r2SCAN+rVV10 run on cluster of 5 Ir atoms on α-cristobalite SiO₂(101) with 4.9 surface Cl per nm², lowest total energy among the structures sampled, no cluster-surface reaction (remark: this method missed its lab check; may include a change of the surface itself; rests on an intact structure that is metastable against reacting with the surface) finished: energy gain per atom on clustering of isolated adatoms (positive if clustering is favourable) = 2.53 eV, detachment energy of one atom to an isolated adatom = 4.12 eV, formation energy per atom relative to the bulk metal = 3.45 eV, per-atom atomization energy of the supported cluster, to free atoms and the bare surface = 4.12 eV, energy to split into supported clusters of 3 and 2 atoms = 5.28 eV
RPBE run on clean Ta-terminated θ-TaN(0001) surface with an adsorbed Bi_3 cluster, lowest total energy among the structures sampled, no cluster-surface reaction (remark: the same calculation in r2SCAN+rVV10 missed its lab check) finished: energy gain per atom on clustering of isolated adatoms (positive if clustering is favourable) = -0.13 eV, detachment energy of one atom to an isolated adatom = 0.01 eV, per-atom atomization energy of the supported cluster, to free atoms and the bare surface = 3.93 eV
HSE06+D3(BJ)//r2SCAN+rVV10 run on 6-atom Cu cluster on bare hexagonal La2O3(0001), lowest total energy among the structures sampled, no cluster-surface reaction (remark: the same calculation in r2SCAN+rVV10 missed its lab check) finished: energy gain per atom on clustering of isolated adatoms (positive if clustering is favourable) = 1.30 eV, per-atom atomization energy of the supported cluster, to free atoms and the bare surface = 2.41 eV, energy to split into supported clusters of 4 and 2 atoms = 1.87 eV
RPBE run on supported Rh_6 cluster on bare TiN(111), Ti-terminated, lowest total energy among the structures sampled, no cluster-surface reaction (remark: the same calculation in r2SCAN+rVV10 missed its lab check; a larger cell may hold a lower, longer shape; the program warned about an electronic state; the slab's magnetism may be an artefact) finished: energy gain per atom on clustering of isolated adatoms (positive if clustering is favourable) = 0.05 eV, detachment energy of one atom to an isolated adatom = -0.14 eV
GGA-PBEsol run on a 3-atom Ta cluster on Si(100)-(2×1), with one H on each dimer atom, lowest form found, including any reaction with the surface (remark: the same calculation in r2SCAN+rVV10 missed its lab check; it reacts with the surface, and a lower structure may well be missing) finished: energy gain per atom on clustering of isolated adatoms (positive if clustering is favourable) = 1.39 eV, formation energy per atom relative to the bulk metal = 1.63 eV, per-atom atomization energy of the supported cluster, to free atoms and the bare surface = 7.30 eV
GGA-PBEsol run on a 4-atom W cluster on a free monolayer of MoS2, with one top S in 16 missing, lowest form found, unreacted with the surface (remark: the same calculation in r2SCAN+rVV10 missed its lab check; each separated part has a vacancy of its own; rests on an intact structure that is metastable against reacting with the surface) finished: energy gain per atom on clustering of isolated adatoms (positive if clustering is favourable) = 0.74 eV, detachment energy of one atom to an isolated adatom = 1.39 eV, energy to split into supported clusters of 2 and 2 atoms = 1.56 eV
rev-vdW-DF2 run on 5-atom Ir cluster on β-Si₃N₄(10-10) with 4.5 NH₂ and 4.5 NH per nm², lowest total energy among the structures sampled, no cluster-surface reaction (remark: the same calculation in r2SCAN+rVV10 missed its lab check; an atom lies within the surface; may include a change of the surface itself; rests on an intact structure that is metastable against reacting with the surface) finished: energy gain per atom on clustering of isolated adatoms (positive if clustering is favourable) = 2.19 eV, detachment energy of one atom to an isolated adatom = 2.69 eV
GGA-PBEsol run on adsorbed Pt cluster of size n = 6 on Cu(100), lowest total energy among the structures sampled, no cluster-surface reaction (remark: the same calculation in r2SCAN+rVV10 missed its lab check; a larger cell may hold a lower, longer shape; rests on an intact structure that is metastable against reacting with the surface) finished: energy gain per atom on clustering of isolated adatoms (positive if clustering is favourable) = 0.42 eV, detachment energy of one atom to an isolated adatom = 0.51 eV, formation energy per atom relative to the bulk metal = 0.40 eV, energy to split into supported clusters of 4 and 2 atoms = 0.95 eV, energy to split into supported clusters of 3 and 3 atoms = 0.41 eV
r2SCAN+rVV10 run on 2-atom W cluster on Ru(0001), with a full layer of H in fcc hollows, putative ground state, reactive adsorption included (remark: this method missed its lab check; it reacts with the surface, and a lower structure may well be missing) finished: energy gain per atom on clustering of isolated adatoms (positive if clustering is favourable) = 0.92 eV, formation energy per atom relative to the bulk metal = 2.21 eV, per-atom atomization energy of the supported cluster, to free atoms and the bare surface = 6.14 eV